Computed values

ZrNiAl2 in Cmcm by r2SCAN+rVV10 → modulus of elasticity in shear 84 GPa, elastic modulus 209 GPa